Simulation summary

Formula & Symmetry & measured & Functional & Remark & Result \\
\hline
CaMnO3 & Pnma & thermal conductivity = 3.5 W/(m K) (orthorhombic perovskite, undoped, approximate) & Boltzmann equation in r2SCAN+U & without scattering by spins & ratio of the best direction's lattice thermal conductivity to the worst's at 300 K by the Boltzmann equation in r2SCAN+U 1.06; lattice thermal conductivity in its worst direction at 300 K by the Boltzmann equation in r2SCAN+U 8.45 W/(m K); mean lattice thermal conductivity in r2SCAN+U at 300 K 8.77 W/(m K) \\
CuV5O12 & C2 & - & Boltzmann equation in r2SCAN+U & without scattering by spins & ratio of the best direction's lattice thermal conductivity to the worst's at 300 K by the Boltzmann equation in r2SCAN+U 1.60; lattice thermal conductivity in its worst direction at 300 K by the Boltzmann equation in r2SCAN+U 1.07 W/(m K); mean lattice thermal conductivity in r2SCAN+U at 300 K 1.30 W/(m K) \\
NbV2O6 & P1, no. 1 & - & Boltzmann equation in r2SCAN+U & without scattering by spins & ratio of the best direction's lattice thermal conductivity to the worst's at 300 K by the Boltzmann equation in r2SCAN+U 1.23; lattice thermal conductivity in its worst direction at 300 K by the Boltzmann equation in r2SCAN+U 7.83 W/(m K); mean lattice thermal conductivity at 300 K by the Boltzmann equation in r2SCAN+U 8.84 W/(m K) \\
Ni6O7 & P-1 & - & Boltzmann equation in r2SCAN+U & without scattering by spins & ratio of the best direction's lattice thermal conductivity to the worst's at 300 K by the Boltzmann equation in r2SCAN+U 1.26; lattice thermal conductivity in its worst direction at 300 K by the Boltzmann equation in r2SCAN+U 8.30 W/(m K); mean lattice thermal conductivity at 300 K by the Boltzmann equation in r2SCAN+U 9.70 W/(m K) \\
Li5NiMn2O8 & C2/m & - & Boltzmann equation in r2SCAN+U & without scattering by spins & ratio of the best direction's lattice thermal conductivity to the worst's at 300 K by the Boltzmann equation in r2SCAN+U 1.68; lattice thermal conductivity in its worst direction at 300 K by the Boltzmann equation in r2SCAN+U 3.34 W/(m K); mean lattice thermal conductivity in r2SCAN+U at 300 K 4.56 W/(m K) \\
NaMnSi2O6 & C2/c & - & Boltzmann equation in r2SCAN+U & without scattering by spins & ratio of the best direction's lattice thermal conductivity to the worst's at 300 K by the Boltzmann equation in r2SCAN+U 1.62; lattice thermal conductivity in its worst direction at 300 K by the Boltzmann equation in r2SCAN+U 6.38 W/(m K); mean lattice thermal conductivity at 300 K by the Boltzmann equation in r2SCAN+U 8.01 W/(m K); mean lattice thermal conductivity in r2SCAN+U at 300 K in grains of 50 nm 4.8 W/(m K) \\
CdMn2O4 & I4_1/amd, no. 141 & - & Boltzmann equation in r2SCAN+U & without scattering by spins & ratio of the best direction's lattice thermal conductivity to the worst's at 300 K by the Boltzmann equation in r2SCAN+U 1.95; lattice thermal conductivity in its worst direction at 300 K by the Boltzmann equation in r2SCAN+U 5.39 W/(m K); mean lattice thermal conductivity in r2SCAN+U at 300 K 8.82 W/(m K) \\
langasite Ba3Fe3NbSi2O14 & - & - & Boltzmann equation in r2SCAN+U & without scattering by spins & ratio of the best direction's lattice thermal conductivity to the worst's at 300 K by the Boltzmann equation in r2SCAN+U 1.59; lattice thermal conductivity in its worst direction at 300 K by the Boltzmann equation in r2SCAN+U 1.70 W/(m K); mean lattice thermal conductivity in r2SCAN+U at 300 K 2.03 W/(m K) \\
Cu5MgO8 & I-4m2, no. 119 & - & Boltzmann equation in r2SCAN+U & without scattering by spins & ratio of the best direction's lattice thermal conductivity to the worst's at 300 K by the Boltzmann equation in r2SCAN+U 1.19; lattice thermal conductivity in its worst direction at 300 K by the Boltzmann equation in r2SCAN+U 12.15 W/(m K); mean lattice thermal conductivity in r2SCAN+U at 300 K 13.7 W/(m K) \\
CaVSi2O6 & C2/c, no. 15 & - & Boltzmann equation in r2SCAN+U & without scattering by spins & ratio of the best direction's lattice thermal conductivity to the worst's at 300 K by the Boltzmann equation in r2SCAN+U 1.72; lattice thermal conductivity in its worst direction at 300 K by the Boltzmann equation in r2SCAN+U 6.32 W/(m K); mean lattice thermal conductivity at 300 K by the Boltzmann equation in r2SCAN+U 8.06 W/(m K); mean lattice thermal conductivity in r2SCAN+U at 300 K in grains of 50 nm 5.1 W/(m K) \\
NiAs2O4 & P4_2/mbc, no. 135 & - & Boltzmann equation in r2SCAN+U & without scattering by spins & ratio of the best direction's lattice thermal conductivity to the worst's at 300 K by the Boltzmann equation in r2SCAN+U 1.75; lattice thermal conductivity in its worst direction at 300 K by the Boltzmann equation in r2SCAN+U 5.34 W/(m K); mean lattice thermal conductivity in r2SCAN+U at 300 K 6.68 W/(m K) \\
ZnMnSnO4 & P4122 & - & Boltzmann equation in r2SCAN+U & without scattering by spins & ratio of the best direction's lattice thermal conductivity to the worst's at 300 K by the Boltzmann equation in r2SCAN+U 1.13; lattice thermal conductivity in r2SCAN+U at 300 K in the worst direction 6.07 W/(m K); mean lattice thermal conductivity at 300 K by the Boltzmann equation in r2SCAN+U 6.34 W/(m K) \\
YMnFeO5 & Pbam, no. 55 & - & Boltzmann equation in r2SCAN+U & without scattering by spins & ratio of the best direction's lattice thermal conductivity to the worst's at 300 K by the Boltzmann equation in r2SCAN+U 1.75; lattice thermal conductivity in its worst direction at 300 K by the Boltzmann equation in r2SCAN+U 7.10 W/(m K); mean lattice thermal conductivity in r2SCAN+U at 300 K 9.92 W/(m K) \\
NiSb2O6 & P42/mnm & - & Boltzmann equation in r2SCAN+U & without scattering by spins & ratio of the best direction's lattice thermal conductivity to the worst's at 300 K by the Boltzmann equation in r2SCAN+U 1.20; lattice thermal conductivity in its worst direction at 300 K by the Boltzmann equation in r2SCAN+U 28.19 W/(m K); mean lattice thermal conductivity in r2SCAN+U at 300 K 30.04 W/(m K) \\
MnPt3O6 & Cmmm, no. 65 & - & Boltzmann equation in r2SCAN+U & without scattering by spins & ratio of the best direction's lattice thermal conductivity to the worst's at 300 K by the Boltzmann equation in r2SCAN+U 1.74; lattice thermal conductivity in its worst direction at 300 K by the Boltzmann equation in r2SCAN+U 23.34 W/(m K); mean lattice thermal conductivity in r2SCAN+U at 300 K 31.6 W/(m K) \\
Mg14ZnVO16 & P4/mmm & - & Boltzmann equation in r2SCAN+U & without scattering by spins & ratio of the best direction's lattice thermal conductivity to the worst's at 300 K by the Boltzmann equation in r2SCAN+U 1.12; lattice thermal conductivity in its worst direction at 300 K by the Boltzmann equation in r2SCAN+U 25.28 W/(m K); mean lattice thermal conductivity in r2SCAN+U at 300 K 26.3 W/(m K) \\